Calculated properties

crystal & system & theory & remark & result \\
\hline
TaF$_{3}$* on the N-terminated ε-TaN(10-11) surface & - & r2SCAN+rVV10//rev-vdW-DF2 & the same calculation in rev-vdW-DF2 missed its lab check on binding energies & ΔG$_{ads}$ (harmonic approximation, 200 °C, 10 Pa) -4.00 eV; ΔG$_{ads}$ (harmonic approximation, 300 °C, 10 Pa) -3.72 eV; ΔG$_{ads}$ (harmonic approximation, 400 °C, 10 Pa) -3.44 eV \\
hydroxylated monoclinic HfO2(-111), with 2.3 terminal OH and 2.3 bridging OH per nm², after replacing 3.1 OH per nm² by Cl & 1.31 nm² cell & r2SCAN+rVV10 & - & Q$_{Bader}$ (mean, before modification) of surface Hf that ends up bonded to 1 added Cl 2.72 e; average Bader charge on surface Hf atoms with 1 added Cl, after surface modification 2.70 e; mean Hf–O back-bond length before modification, for back bonds that stay intact, surface Hf bonded to 1 of the added Cl 2.158 angstrom; mean bond distance from surface Hf carrying 1 added Cl to its back-bonded O neighbours, intact bonds, after modification 2.141 angstrom \\
reaction Ru(CH2CHCH2)2(cod)(g) + 3/2 CH3OH(g) → Ru(s) + 14/3 CH3CHCH2(g) + 3/2 CO(g) & cod: 1,5-cyclooctadiene & rev-vdW-DF2 & this method missed its lab check, putting depositions too far uphill & reaction energy without zero-point or thermal corrections 0.99 eV; Gibbs free energy of reaction at 200 °C and 1 bar partial pressure of each gas -2.95 eV; Gibbs free energy of reaction at 300 °C and 1 bar partial pressure of each gas -3.70 eV; Gibbs free energy of reaction at 400 °C and 1 bar partial pressure of each gas -4.44 eV \\
reaction Ni(acac)* → Ni* + acac* on Si-terminated NiSi2(111) & acac: acetylacetonate & harmonic transition-state theory on optB88-vdW//rev-vdW-DF2 & the same calculation in rev-vdW-DF2 missed its lab check on barriers; the barrier may be far too high, as the path may not begin at the reactant's lowest pose; an earlier saddle may be higher & log₁₀ of the forward rate constant k$_{f}$ (s⁻¹) at 200 °C 6.5; log₁₀ of the forward rate constant k$_{f}$ (s⁻¹) at 300 °C 7.9; log₁₀ of the forward rate constant k$_{f}$ (s⁻¹) at 400 °C 8.8; log10 of the reverse rate constant in s⁻¹ at 300 °C, per site at unit coverages 8.1 \\